Computed values

DD-r2SCAN gives Mg on Si's site next to Sn on Si's site in alpha-quartz SiO2 (space group P3221) (net spin 1 μB at charge -1 and 0 μB at charge -2, in a metastable form at charge -2) a mass-weighted displacement ΔQ between the charge states (-1/-2) of 9.61 amu^½ Å and a largest displacement of an atom between the charge states (-1/-2) of 0.61 Å.
HSE06 predicts that an interstitial Co atom in m-HfO2 (net magnetization 2 μB (q = +3), 1 μB (q = +2)) has a mass-weighted displacement ΔQ between the charge states (+3/+2) of 1.87 amu^½ Å and a largest displacement of an atom between the charge states (+3/+2) of 0.06 Å.
r2SCAN predicts that S on Si's site in zinc-blende SiGe (space group F-43m) (an ordered alloy, net spin 1 μB at charge +1 and 0 μB at charge 0) has a mass-weighted displacement ΔQ between the charge states (+1/0) of 0.51 amu^½ Å and a largest displacement of an atom between the charge states (+1/0) of 0.01 Å.
r2SCAN gives a defect pair of an interstitial Cl atom and the vacancy in Si (net magnetization 0 μB (q = +1), 1 μB (q = 0)) (remark: may be a broken-symmetry spin state) a mass-weighted displacement ΔQ between the charge states (+1/0) of 2.66 amu^½ Å and a largest displacement of an atom between the charge states (+1/0) of 0.37 Å.
r2SCAN gives Ge on N's site in wurtzite GaN (space group P63mc) (net spin 1 μB at charge +4 and 2 μB at charge +3, in a metastable form at charge +4) (remark: it has rearranged away from the named sites; one charge is never the lowest (negative U); the same atoms are lower as another defect; the spin is unsure; one charge would lose its carrier to a band) a mass-weighted displacement ΔQ between the charge states (+4/+3) of 6.91 amu^½ Å and a largest displacement of an atom between the charge states (+4/+3) of 0.69 Å.
DD-r2SCAN gives a defect pair of the N vacancy and antisite Si on the N sublattice in β-Si3N4 (3-fold Si-coordinated N site (mean distance 1.74 Å) and 3-fold Si-coordinated N site (mean distance 1.74 Å), total magnetic moment 1 μB for q = -1 and 0 μB for q = -2) (remark: one charge is never the lowest (negative U)) a mass-weighted displacement ΔQ between the charge states (-1/-2) of 1.81 amu^½ Å and a largest displacement of an atom between the charge states (-1/-2) of 0.18 Å.
r2SCAN predicts that a Be atom occupying a C lattice site in 4H-SiC (C(k) site, total magnetization 0 μ_B (q = +4) and 1 μ_B (q = +3)) (remark: it has rearranged away from the named sites; an unsure charge correction) has a mass-weighted displacement ΔQ between the charge states (+4/+3) of 1.43 amu^½ Å and a largest displacement of an atom between the charge states (+4/+3) of 0.16 Å.
HSE06 predicts that V_O near the orthorhombic Hf0.5Zr0.5O2(100)/amorphous SiO2 interface (distance from interface 1 into o-Hf0.5Zr0.5O2: 1.8 Å, site bonded to 2 hafnium and 1 zirconium atoms) (remark: one site in one model; this method missed its lab check; includes rebonding) has a mass-weighted displacement ΔQ between the charge states (0/-2) of 6.8 amu^½ Å.
HSE06 predicts that an interstitial N atom in InGaZnO4 (space group P2/m, #10) (cation-ordered structure, total magnetic moment 0 μB for q = +5 and 1 μB for q = +4) (remark: one charge is never the lowest (negative U); an unsure charge correction) has a mass-weighted displacement ΔQ between the charge states (+5/+4) of 3.95 amu^½ Å and a largest displacement of an atom between the charge states (+5/+4) of 0.23 Å.
r2SCAN predicts that interstitial O in α-Al2O3 (net magnetization 0 μB (q = 0), 1 μB (q = -1)) (remark: one charge is never the lowest (negative U)) has a mass-weighted displacement ΔQ between the charge states (0/-1) of 2.69 amu^½ Å and a largest displacement of an atom between the charge states (0/-1) of 0.30 Å.
HSE06 predicts that an O vacancy near the interface of Si2N2O on Si(001) (2.8 Å into the amorphous Si2N2O from interface 2, at a site bonded to 2 Si) (remark: one site in one model; this method missed its lab check; includes rebonding) has a mass-weighted displacement ΔQ between the charge states (+2/0) of 13.6 amu^½ Å.